Na1 O7 P2 Y1 in P2_1, temp. 300 K | r2SCAN | cutoff frequency for 50% of the phonon heat transport 62 cm-1 | cutoff frequency for 90% of the phonon heat transport 361 cm-1
Er1 Na1 Se2 in R-3m, temp. 600 K | r2SCAN | cutoff frequency for 50% of the phonon heat transport 63 cm-1 | cutoff frequency for 90% of the phonon heat transport 133 cm-1
CaMgF4 in C2/c, at 300 K | r2SCAN | cutoff frequency for 50% of the phonon heat transport 85 cm-1 | cutoff frequency for 90% of the phonon heat transport 279 cm-1
Ba2SiS4 in Pnma, at 300 K | r2SCAN+rVV10 | cutoff frequency for 50% of the phonon heat transport 35 cm-1 | cutoff frequency for 90% of the phonon heat transport 189 cm-1
AgGaSiSe4 in I-4, at 300 K | r2SCAN+rVV10 | cutoff frequency for 50% of the phonon heat transport 26 cm-1 | cutoff frequency for 90% of the phonon heat transport 68 cm-1
Be1 Cd2 O3 in Cmc2_1, temp. 300 K | r2SCAN | cutoff frequency for 50% of the phonon heat transport 47 cm-1 | cutoff frequency for 90% of the phonon heat transport 140 cm-1
Bi2 Hf1 Mg1 Ni2 in I-42d, temp. 300 K | r2SCAN | cutoff frequency for 50% of the phonon heat transport 49 cm-1 | cutoff frequency for 90% of the phonon heat transport 94 cm-1
In1 Mn2 O6 Sc1 in R3, temp. 300 K | r2SCAN+U | cutoff frequency for 50% of the phonon heat transport 68 cm-1 | cutoff frequency for 90% of the phonon heat transport 172 cm-1
Bi1 Se3 Si1 in R-3, temp. 600 K | r2SCAN+rVV10 | cutoff frequency for 50% of the phonon heat transport 24 cm-1 | cutoff frequency for 90% of the phonon heat transport 69 cm-1
Pd4S in P-421c, at 300 K | r2SCAN | cutoff frequency for 50% of the phonon heat transport 57 cm-1 | cutoff frequency for 90% of the phonon heat transport 138 cm-1
Hf1 O4 V1 in P2/c, temp. 600 K | r2SCAN+U | cutoff frequency for 50% of the phonon heat transport 77 cm-1 | cutoff frequency for 90% of the phonon heat transport 428 cm-1
Al2 Mg1 Te4 in I-42m, temp. 600 K | r2SCAN+rVV10 | cutoff frequency for 50% of the phonon heat transport 41 cm-1 | cutoff frequency for 90% of the phonon heat transport 82 cm-1
CuSeO4 in Pnma, at 600 K | r2SCAN | cutoff frequency for 50% of the phonon heat transport 57 cm-1 | cutoff frequency for 90% of the phonon heat transport 244 cm-1
Mn1 O4 Sn1 in Cmmm, temp. 300 K | r2SCAN+U | cutoff frequency for 50% of the phonon heat transport 112 cm-1 | cutoff frequency for 90% of the phonon heat transport 276 cm-1
As2 Ba2 Cu1 O8 in C2/m, temp. 300 K | r2SCAN | cutoff frequency for 50% of the phonon heat transport 47 cm-1 | cutoff frequency for 90% of the phonon heat transport 266 cm-1
La1 O4 V1 in P4/nbm, temp. 600 K | r2SCAN | cutoff frequency for 50% of the phonon heat transport 80 cm-1 | cutoff frequency for 90% of the phonon heat transport 401 cm-1